* non-polar orthorhombic (Pbcn) HfO2 with Se on 6.25% of the anion sites, Hf32O60Se4 cell at its equilibrium lattice parameters: HSE06 on r2SCAN+rVV10 geometries (remark: not checked against measurements) calculated bandgap (counting any defect levels) 4.13 eV
* Mg/Zr co-substituted wurtzite GaN with cation-site fractions of 4.17% Mg and 4.17% Zr, zero stress, one Ga44Mg2Zr2N48 special quasirandom structure (SQS): HSE06 on r2SCAN+rVV10 geometries (remark: this method missed its lab check) calculated bandgap (counting any defect levels) 3.26 eV
* polar Pca2₁ Hf0.5Zr0.5O2 with cation-site fractions of 6.25% In and 6.25% Ta, no applied stress, one quasirandom Hf14Zr14In2Ta2O64 supercell, single-domain homogeneous reversal, Pbcm-mediated, O crossing from one side of the cation planes to the other: HSE06 on r2SCAN+rVV10 geometries calculated bandgap (at the transition state) 5.28 eV
* Ca-doped monoclinic ZrO2 (P21/c) with Ca on 3.12% of cation sites and charge-compensating vacancies on 1.56% of O sites, epitaxial constraint: polar phase (001), biaxial strain +2%, orientation of lowest energy for this phase, 1 SQS, Zr31CaO63: DFT (PBEsol) (remark: not checked against measurements) calculated bandgap (counting any defect levels) 3.66 eV
* the 180° domain wall on (31-40) in wurtzite GaN, an IDB* with a kink every 3½ cells, whose step moves those kinks, at +4% biaxial strain across the polar axis: r2SCAN+rVV10 (remark: not checked against measurements; small changes of the gap are unreliable) calculated bandgap (of a single domain, on the supercell's k-mesh) 1.83 eV, calculated bandgap (with the walls, on the supercell's k-mesh) 1.81 eV, ΔE_v (relative to single domain) 0.03 eV, CBM relative to the single-domain CBM 0.00 eV
* Zn-doped monoclinic Hf0.5Zr0.5O2 (P21/c) with Zn on 6.25% of cation sites and charge-compensating vacancies on 3.12% of O sites, zero stress, one Hf15Zr15Zn2O62 special quasirandom structure (SQS): HSE06 hybrid DFT (remark: not checked against measurements) calculated bandgap (counting any defect levels) 5.13 eV
* Al-doped monoclinic HfO2 (P21/c) with Al on 6.25% of cation sites and charge-compensating vacancies on 1.56% of O sites, epitaxial constraint: polar phase (111), biaxial strain +2%, orientation of lowest energy for this phase, 1 SQS, Hf30Al2O63: HSE06 on r2SCAN+rVV10 geometries (remark: not checked against measurements) calculated bandgap (counting any defect levels) 5.56 eV
* TiO2 (anatase, 8 f.u.) with Mg on 1 of the Ti sites and 2 H in interstitial positions, most stable of the configurations tested, unstressed, P1 space group: DFT-LDA (remark: not checked against measurements) calculated bandgap 2.07 eV
* polar Pca2₁ ZrO2 with cation-site fractions of 6.25% Y and 6.25% Ta, (001) film, biaxial strain ε = -2%, one Zr28Y2Ta2O64 quasirandom cell, lowest-lying unconstrained +P to −P path found, 32 f.u.: HSE06 on r2SCAN+rVV10 geometries calculated bandgap (at the transition state) 5.31 eV
* TiO2 (rutile phase, 8-f.u. supercell, 1 Ti replaced with Ge), epitaxial (001) film, +2% in-plane biaxial strain, P-1 symmetry: DD-PBE0 on r2SCAN+rVV10 geometries (remark: not checked against measurements) calculated bandgap 3.22 eV
* layered hexagonal (flat-constrained) Ga0.75Sc0.25N anion-doped with O on 12.5% of anion sites and charge-compensated by vacancies on 4.17% of cation sites, zero stress, one Ga34Sc12N42O6 special quasirandom structure (SQS): r2SCAN meta-GGA (remark: the same calculation in HSE06 missed its lab check) calculated bandgap (counting any defect levels) 2.11 eV
* polar orthorhombic ZrO2 (space group Pca2₁), -3% biaxially strained (111) film, homogeneous polarization reversal, O ions traversing the metal planes, Pbcm path: HSE06 on r2SCAN+rVV10 geometries calculated bandgap (at the transition state) 5.63 eV
* bilayer of H-MoSTe (S-Mo-Te from the bottom) on MoSe2 in AbA BcB stacking, stacking order: bottom → top, anions: uppercase, in-plane lattices: strained to match: r2SCAN+rVV10 (remark: not checked against measurements) calculated bandgap 0.55 eV
* vacancy-compensated Be-doped wurtzite Al0.75Sc0.25N (Be on 18.8% of cation sites, vacancies on 6.25% of N sites), zero stress, one Al27Sc12Be9N45 special quasirandom structure (SQS): HSE06 hybrid DFT (remark: this method missed its lab check) calculated bandgap (counting any defect levels) 3.21 eV
* wurtzite AlN with In on 4.17% of the cation sites and Y on 4.17% of the cation sites, stress-free, one quasi-random Al44In2Y2N48 cell: HSE06 hybrid DFT (remark: this method missed its lab check) calculated bandgap (counting any defect levels) 4.93 eV
* monoclinic HfO2 (P21/c) alloyed with Te at 3.12% of the metal sites, zero stress, one Hf31TeO64 special quasirandom structure (SQS): HSE06 on r2SCAN+rVV10 geometries (remark: not checked against measurements) calculated bandgap (counting any defect levels) 4.70 eV
* Gd-substituted polar orthorhombic ZrO2 with Gd on 6.25% of cation sites and 1.56% of the O sites vacant to compensate it, (001)-oriented film at 0% epitaxial strain, biaxial, one Zr30Gd2O63 special quasirandom structure, uniform switching through the Pbcm phase, oxygen ions passing through the cation planes: HSE06 on r2SCAN+rVV10 geometries (remark: 4f levels left out) calculated bandgap (at the transition state) 4.63 eV
* wurtzite GaN alloyed with Sc at 25% of the cation sites, (0001) film, biaxial strain ε = 0%, one Ga36Sc12N48 quasirandom cell, lowest-lying unconstrained +P to −P path found, 48 f.u.: HSE06 on r2SCAN+rVV10 geometries calculated bandgap (at the transition state) 3.39 eV
* Janus MoSSe monolayer (S-Mo-Se, Se facing up) on a single WSe2 layer in AbA BcB registry, stacking order: bottom → top, anions: uppercase, in-plane lattices: strained to match: rev-vdW-DF2 with spin-orbit coupling (remark: not checked against measurements) calculated bandgap 0.51 eV
* In-doped monoclinic Hf0.5Zr0.5O2 (P21/c) with In on 18.8% of cation sites and charge-compensating vacancies on 4.69% of O sites, zero stress, one Hf13Zr13In6O61 special quasirandom structure (SQS): HSE06 hybrid DFT (remark: not checked against measurements) calculated bandgap (counting any defect levels) 5.06 eV
* rutile TiO2 with 1 Al for Ti and 1 F for O in 8 formula units, lowest arrangement found, (110) film clamped to the lattice of MoO2, space group P1: HSE06 on r2SCAN+rVV10 geometries (remark: not checked against measurements) calculated bandgap 3.89 eV
* zincblende GaN with 41.7% Lu cation substitution, zero stress, one Ga28Lu20N48 special quasirandom structure (SQS): HSE06 on r2SCAN+rVV10 geometries (remark: this method missed its lab check) calculated bandgap (counting any defect levels) 3.06 eV
* Sc-substituted polar orthorhombic HfO2 with Sc on 6.25% of cation sites and 1.56% of the O sites vacant to compensate it, (001) film, in-plane biaxial strain -3%, a single quasi-random Hf30Sc2O63 configuration: HSE06 on r2SCAN+rVV10 geometries (remark: not checked against measurements) calculated bandgap (counting any defect levels) 4.98 eV
* anatase-phase TiO2 in which 1 Be and 2 Ta replace Ti atoms in a cell of 16 formula units, most stable of the configurations tested, unstressed, P1 space group: DD-PBE0 on r2SCAN+rVV10 geometries (remark: not checked against measurements) calculated bandgap 3.61 eV